DFT results

NaBr(100) (Fm3̄m)/ScNiSb(110) (F4̄3m) interface
functional: r2SCAN+rVV10 with HSE06 band edges
valence band lineup (NaBr measured from ScNiSb): -4.89 eV
conduction band lineup (NaBr measured from ScNiSb): 0.0835 eV

P63mc ZnO(0001)A on P63/mmc MoS2(0001)
functional: r2SCAN+rVV10 with HSE06 band edges
valence band lineup (ZnO measured from MoS₂): -0.0643 eV
conduction band lineup (ZnO measured from MoS₂): 1.01 eV

P42/mnm SnO2(110) on Immm Rb2PtS2(013), fit 3
functional: r2SCAN+rVV10 with HSE06 band edges
valence band lineup (SnO₂ measured from Rb₂PtS₂): -2.48 eV
conduction band lineup (SnO₂ measured from Rb₂PtS₂): -2.03 eV

MgO(100) (Fm3̄m)/Ca₄Sb₂O(001) (I4/mmm) interface
functional: r2SCAN+rVV10 with HSE06 band edges
valence band lineup (MgO measured from Ca₄Sb₂O): -3.11 eV
conduction band lineup (MgO measured from Ca₄Sb₂O): 2.22 eV

R-3m Bi2Te2S(0001) on Fm-3m Li2O(111)
functional: r2SCAN+rVV10 with HSE06 band edges
valence band lineup (Bi₂Te₂S measured from Li₂O): 0.141 eV
conduction band lineup (Bi₂Te₂S measured from Li₂O): -6.29 eV

MgAl₂O₄(100) (Fd3̄m)/CuCrO₂(11̄02) (R3̄m) interface
functional: r2SCAN+rVV10 with HSE06 band edges
valence band lineup (MgAl₂O₄ measured from CuCrO₂): -1.51 eV
conduction band lineup (MgAl₂O₄ measured from CuCrO₂): 2.50 eV

LiF(100) (Fm3̄m)/CdTe(100) (F4̄3m) interface
functional: r2SCAN+rVV10 with HSE06 band edges
valence band lineup (LiF measured from CdTe): -5.01 eV
conduction band lineup (LiF measured from CdTe): 5.55 eV

R-3m BaTiF6(10-10) on Pnma YF3(101)
functional: r2SCAN+rVV10 with HSE06 band edges
valence band lineup (BaTiF₆ measured from YF₃): -0.276 eV
conduction band lineup (BaTiF₆ measured from YF₃): -3.95 eV

AlN(112̄0) (P6₃mc)/Al₂O₃(011̄2) (R3̄c) interface, fit 2
functional: r2SCAN+rVV10 with HSE06 band edges
valence band lineup (AlN measured from Al₂O₃): 1.49 eV
conduction band lineup (AlN measured from Al₂O₃): -1.06 eV

F-43m BeS(110) on Cmcm Al2TiO5(010)
functional: r2SCAN+rVV10 with HSE06 band edges
valence band lineup (BeS measured from Al₂TiO₅): 2.60 eV
conduction band lineup (BeS measured from Al₂TiO₅): 1.96 eV

SrF₂(110) (Fm3̄m)/PbZrO₃(001) (Pbam) interface
functional: r2SCAN+rVV10 with HSE06 band edges
valence band lineup (SrF₂ measured from PbZrO₃): -4.18 eV
conduction band lineup (SrF₂ measured from PbZrO₃): 1.36 eV

SrF₂(111) (Fm3̄m)/PbS(111) (Fm3̄m) interface
functional: r2SCAN+rVV10 with HSE06 band edges
valence band lineup (SrF₂ measured from PbS): -5.44 eV
conduction band lineup (SrF₂ measured from PbS): 3.19 eV

Fd-3m MgSc2S4(100) on P-3m1 Sm2O2S(01-11)
functional: r2SCAN+rVV10 with HSE06 band edges
remark: 4f levels left out
valence band lineup (MgSc₂S₄ measured from Sm₂O₂S): -0.871 eV
conduction band lineup (MgSc₂S₄ measured from Sm₂O₂S): -2.20 eV

MgBr₂(0001) (P3̄m1)/HfS₂(0001) (P3̄m1) interface
functional: r2SCAN+rVV10 with HSE06 band edges
valence band lineup (MgBr₂ measured from HfS₂): -1.07 eV
conduction band lineup (MgBr₂ measured from HfS₂): 2.54 eV

KCl(100) (Fm3̄m)/CuAlS₂(110) (I4̄2d) interface
functional: r2SCAN+rVV10 with HSE06 band edges
valence band lineup (KCl measured from CuAlS₂): -2.80 eV
conduction band lineup (KCl measured from CuAlS₂): 0.661 eV

CaS(100) (Fm3̄m)/KErS₂(0001) (R3̄m) interface
functional: r2SCAN+rVV10 with HSE06 band edges
remark: 4f levels left out
valence band lineup (CaS measured from KErS₂): -2.78 eV
conduction band lineup (CaS measured from KErS₂): -2.58 eV